| crystal | functional | remark | log10 of the upper-bound first-order rate constant (s⁻¹) in the high-pressure limit at 200 °C | log10 of the upper-bound first-order rate constant (s⁻¹) in the high-pressure limit at 300 °C | log10 of the upper-bound first-order rate constant (s⁻¹) in the high-pressure limit at 400 °C |
|---|---|---|---|---|---|
| the gas-phase reaction Ca(OH)2 → Ca(OH) + OH | a collision-limit estimate on ωB97M-V//PBE0-D3(BJ) | not checked against measurements | -33.5 | -24.6 | -18.3 |
| the gas-phase reaction HfCpEt3 → HfCpEt2 + Et | a collision-limit estimate on PBE0-D3(BJ) | not checked against measurements | -12.5 | -6.9 | -2.9 |
| the gas-phase reaction Ta(NtBu)Br3 → Ta(NtBu)Br2 + Br | a collision-limit estimate on r²SCAN-D4//PBE0-D3(BJ) | not checked against measurements | -27.9 | -19.9 | -14.4 |
| gas-phase reaction Si(vinyl)(NMe2)3 → Si(NMe2)3 + vinyl | a collision-limit estimate on PBE0-D3(BJ) | not checked against measurements | -24.6 | -16.9 | -11.4 |